shorted capacitor of tetragonal (P4mm) PbZr0.5Ti0.5O3 (001) between Ru(0001) electrodes, 11 cation planes thick, ending in PbO, ordered alloy, hcp Ru strained to fit the film, single domain; TASK on r2SCAN+rVV10 geometries (remark: the same calculation in r2SCAN+rVV10 missed its lab check; an interface reacted; includes any change in the interface's bonding); electron barrier with polarization pointing away from the electrode minus that with it pointing toward the electrode -0.71 eV
amorphous In-Ga-Zn oxide (In:Ga:Zn = 2:1:2), Ga atom (neighbours O at 1.91, 1.93, 1.94 and 2.08 Å; H at 1.68 Å; nearest metal In at 2.96 Å; 1.58 Å from the defect) at an O vacancy holding one H (charge 0; as H on metal; the missing O was bonded to 2 In and 1 Ga; nearest metals Ga at 1.6 Å, In at 1.7 Å, Ga at 3.3 Å, In at 3.4 Å and Zn at 3.5 Å); LAK on r2SCAN geometries (remark: a learned potential made the glass; it may ionize in a larger cell; this form is never the stable one in HSE06); s-projected atomic spin population (PAW sphere) -0.007 electrons; atomic p spin population (PAW sphere) -0.001 electrons; spin-up minus spin-down d occupation in the atom's PAW sphere 0.011 electrons
a free-standing (001) film of 5 cation layers cut from antipolar orthorhombic (Pbca) ZrO2, indexed on a 10.1 × 5.3 × 5.1 Å cell, bare; r2SCAN on r2SCAN+rVV10 geometries (remark: not checked against measurements; it may have no barrier to the lower form; only metastable); E_surf (mean of both faces) 1.78 J m⁻²; total energy relative to the bulk m-phase (P21/c) 629.7 meV per cation; abs(E_vac(top face) − E_vac(bottom face)) 0.00 eV
Al(CH3CH(CH2)CH3)(iPr-amd) adsorbed on Al/Cu-terminated θ-CuAl2(101), iPr-amd: N,N'-diisopropylacetamidinate; rev-vdW-DF2; longest C-N bond length in the adsorbate 1.51 Å
cubic AlAs [F-43m], Al-site Zn at the 30° As-core Shockley partial, Burgers vector 1/6⟨112⟩, line along ⟨110⟩, glide plane (111), core structure: glide set, with its core atoms paired along the line, one defect per 16.1 Å of line; r2SCAN meta-GGA (remark: this method missed its lab check in Si; includes the potential of a charged line, which depends on the cell); binding energy to the dislocation in charge state -1 (positive = attractive) 0.39 eV
the reaction BH3* → BH2* + H* on Rh(211) precovered with 1.7 hfac per nm², 1.78 nm² cell, hfac: hexafluoroacetylacetonate; rev-vdW-DF2 (remark: the layer has a lower arrangement that the search missed; the search may have missed a lower arrangement of the layer); TS B···H distance (bond cleavage) 2.27 Å; magnitude of the imaginary vibrational wavenumber at the saddle point, slab kept rigid 238 cm-1; net charge on the adsorbate at the saddle point (Bader partitioning) 0.08 e; ZPE(TS) − ZPE(reactant state) -0.08 eV
CH3CCHC* on Ir(100); RPBE//rev-vdW-DF2 (remark: the same calculation in rev-vdW-DF2 missed its lab check); formation energy relative to CH4(g) and H2(g) 4.43 eV
aminated m-HfO2(001) with 3.8 bridging NH2/nm² and 3.8 bridging OH/nm², surface O atom (bonded to 2 Hf, and to Hf of the adsorbate; 0.2 Å below the adsorbate-free surface's top heavy atom) beside reacted Hf(NMe2)4 (turned into C8H25HfN4 (with H from the slab, on N and O)), coverage 0.95 per nm²; HSE06 ΔSCF on r2SCAN+rVV10 geometries (remark: its lab check passed, but had no case like this; the surface is metastable, as it has a lower form; other products may be lower); O 1s BE (vs. E_vac of the adsorbate-free surface, one-point calibration to experiment) 534.21 eV; O 1s relative binding energy (substrate line set to zero) -0.48 eV
α-cristobalite SiO2(101) with 4.9 single silanols per nm², band of the antisymmetric Hf-Cl stretch of Cl bonded to Hf (mixed with the torsion of OH bonded to Si; one mode per cell) at the reacting site before the step O-HfCl3* + H → O-HfCl2* + HCl (earlier: HfCl4 binds at O-H and loses Cl as HCl), 1.6 nm² cell; r2SCAN+rVV10 (remark: such values missed their lab check in r2SCAN+rVV10; less sure, as it couples to atoms that were held); ω_harm 366 cm-1; harmonic wavenumber ν̃ of the deuterated analogue (D instead of H) 356 cm-1
In-Zn-O in the amorphous phase (In:Zn at. ratio 1:5), Zn atom (neighbours O at 1.95, 1.97 and 1.98 Å; H at 1.66 Å; nearest metal Zn at 2.92 Å; 1.66 Å from the defect) at an O vacancy with one H 2.6 Å away (charge +1; as H on metal; the missing O was bonded to 1 In and 3 Zn; the metals nearest to the vacant site are Zn at 2.4 Å, Zn at 2.6 Å, Zn at 2.7 Å, In at 2.9 Å and Zn at 3.1 Å); LAK ΔSCF on r2SCAN geometries (remark: not checked against measurements; a learned potential made the glass; includes a lasting rearrangement of the glass; without the cell's charged background, about 0.2 eV higher per unit of positive charge); XPS chemical shift ΔEb of the Zn 2p level relative to its mean in the defect-free film 0.46 eV
amorphous Ga2O3 (a-Ga2O3), O atom (bonded to 3 Ga; 3.27 Å from the defect) at interstitial H (charge +1; as a hydroxyl; nearest metals Ga at 2.5 Å, Ga at 2.5 Å, Ga at 2.8 Å, Ga at 2.9 Å and Ga at 3.2 Å); LAK on r2SCAN geometries (remark: such values missed their lab check; a learned potential made the glass; includes a lasting rearrangement of the glass); C_Q(¹⁷O) -4.72 MHz
h-BN [P6_3/mmc], (Si_B–V_N) defect complex, at the measured lattice, charge +1, spin 1/2, about C2 symmetry, nucleus: B with 3 N at 1.44 to 1.47 Å, 2.45 Å from the atom with the most spin, mean of 2 alike; r2SCAN on HSE06 geometries (remark: in a test radical the isotropic part was over 25% off the all-electron value); isotropic ¹¹B hyperfine coupling constant 6.50 MHz; dipolar hyperfine coupling T of ¹¹B (A∥ = a_iso + 2T) 0.99 MHz